Simulation summary

formula; space group; case; theory; result
C5 Nb1 Zr5; C2/m; (100)-oriented surface, t_film = 9.8 Å; DFT (PBEsol); density of states within about 0.2 eV of the Fermi level 0.474 states/eV per atom
Ir1 Pd1 Rh1; P-3m1; (10-10)-oriented surface, t_film = 7.0 Å; DFT-LDA; density of states within about 0.2 eV of the Fermi level 1.505 states/eV per atom
Te2 Ti6 Zn1; P-62m; (10-10)-oriented surface, t_film = 12.2 Å; r²SCAN+rVV10+SOC; density of states within about 0.2 eV of the Fermi level 1.199 states/eV per atom
Ti2CoAl; R3m; -; DFT (r2SCAN); "density of states within about 0.2 eV of the Fermi level 0.856 states/eV per atom; mean Fermi velocity 2.322 10⁵ m/s; spin polarisation near the Fermi level -8.05 %; largest spin moment on one atom 1.350 μB"